Q: What does DFT (r2SCAN) give for the (211) surface of mayenite electride (Ca6Al7O16)?
A: The surface energy per unit area is 1.18 J/m^2.

Task: estimate the DFT (r2SCAN) result for the (011) Ca2Rh3Si5 surface in Ibam.
Answer: surface energy per unit area 1.37 J/m^2

Task: estimate the r²SCAN+rVV10 result for the (40-1) surface of Nd2NI3 in C2/m.
Answer: surface energy per unit area 0.16 J/m^2

Q: What does r²SCAN+rVV10 give for the (011) surface of Sc5GeAs2 in Pnma?
A: The surface energy per unit area is 1.42 J/m^2.

Q: What does DFT (r2SCAN) give for the (110) ordered BeSnAs0.5P1.5 surface in C2 (remark: may be polar)?
A: The surface energy per unit area is 1.02 J/m^2.

Task: estimate the r²SCAN+rVV10 result for the (321) Gd4As3 surface in I-43d.
Answer: surface energy per unit area 1.25 J/m^2

Q: What does DFT (r2SCAN) give for the (110) LuTi8Nb8Sb7O48 surface in P1?
A: The surface energy per unit area is 0.92 J/m^2.

Task: estimate the DFT (r2SCAN) result for the (001) Ag3AsSe4 surface in I-42m.
Answer: surface energy per unit area 0.22 J/m^2

Q: What does DFT (r2SCAN) give for the (001) ZrVAl surface in I4/mmm?
A: The surface energy per unit area is 1.67 J/m^2.

Task: estimate the DFT (r2SCAN) result for the (211) surface of Ru16SnSi15 in Fm-3m.
Answer: surface energy per unit area 1.83 J/m^2

Task: estimate the DFT (r2SCAN) result for the (110) ordered inverse spinel zinc orthostannate surface in P4_322.
Answer: surface energy per unit area 1.21 J/m^2

Task: estimate the r²SCAN+rVV10 result for the (100) Sr2Pd2Sn surface in C2/c.
Answer: surface energy per unit area 0.83 J/m^2

Q: What does r²SCAN+D4 give for the (0001) BiGeTe3 surface in P-31m?
A: The surface energy per unit area is 0.11 J/m^2.

Task: estimate the DFT (r2SCAN) result for the (100) Ti4Sb3 surface in I-43d.
Answer: surface energy per unit area 1.05 J/m^2

Task: estimate the DFT (r2SCAN) result for the (001) Ta2Ni3Ru3 surface in Pmmm.
Answer: surface energy per unit area 2.98 J/m^2

Task: estimate the DFT (r2SCAN) result for the (01-2) Fe3Al3Ge2 surface in P-1.
Answer: surface energy per unit area 1.22 J/m^2

Q: What does DFT (r2SCAN) give for the (10-11) BaPtTeO6 surface in P312 (remark: may be polar)?
A: The surface energy per unit area is 1.06 J/m^2.

Task: estimate the DFT (r2SCAN) result for the (21-30) BaMg6Zn4 surface in P-6m2.
Answer: surface energy per unit area 0.79 J/m^2

Task: estimate the r²SCAN+rVV10 result for the (102) ordered Hg0.75Zn0.25S surface in I-42m (remark: perhaps lowered by a distortion).
Answer: surface energy per unit area 0.42 J/m^2

Q: What does DFT (r2SCAN) give for the (110) surface of Ta2ZnGa5 in P-4m2?
A: The surface energy per unit area is 1.68 J/m^2.

Q: What does DFT (r2SCAN) give for the (321) V6NiSi surface in Pm-3?
A: The surface energy per unit area is 2.68 J/m^2.

Q: What does r²SCAN+rVV10 give for the (100) B2 HfRu surface in Pm-3m?
A: The surface energy per unit area is 3.06 J/m^2.

Task: estimate the DFT (r2SCAN) result for the (001) Nb15CdB16 surface in Cmm2.
Answer: surface energy per unit area 2.72 J/m^2

Task: estimate the DFT (r2SCAN) result for the (112) Tc2Ge surface in I4/mmm.
Answer: surface energy per unit area 1.80 J/m^2